First-principles data

SrCrF4 (C2/c) by r²SCAN+U → ΔH_f -3.46 eV/atom
CaLa2Rh4As3 (P-4m2) by DFT (r2SCAN) → ΔH_f -1.02 eV/atom
Pt5Au (P4/mmm) by DFT (r2SCAN) → ΔH_f 0.03 eV/atom
Mg5PtAu2 (Pbam) by DFT (r2SCAN) → ΔH_f -0.59 eV/atom
VAu3 (P4/nmm) by DFT (r2SCAN) → ΔH_f -0.04 eV/atom
LiSnN (C2/m) by r²SCAN+rVV10 → ΔH_f -0.31 eV/atom
VCr2Pt8 (Immm) by DFT (r2SCAN) → ΔH_f -0.34 eV/atom
C19H10ClNO4 (Cc) by r²SCAN+rVV10 → ΔH_f -0.17 eV/atom
Na3VO2(HIO6)·5H2O (P-1) by r²SCAN+rVV10 → ΔH_f -1.34 eV/atom
Ca4Bi2S (I41/acd) by r²SCAN+rVV10 → ΔH_f -1.40 eV/atom
Ca2NiAtO6 (P21/c) by r²SCAN+U → ΔH_f -1.81 eV/atom
NbNi3Zn2 (P4/mmm) by DFT (r2SCAN) → ΔH_f -0.23 eV/atom
ScZr5Au6 (Cm) by DFT (r2SCAN) → ΔH_f -0.60 eV/atom
Sc2Pt4InAl (P-3m1) by DFT (r2SCAN) → ΔH_f -1.10 eV/atom
MnFeNi4 (C2/m) by DFT (r2SCAN) → ΔH_f -0.09 eV/atom
K6OBr2Cl2 (C2/m) by r²SCAN+rVV10 → ΔH_f -1.84 eV/atom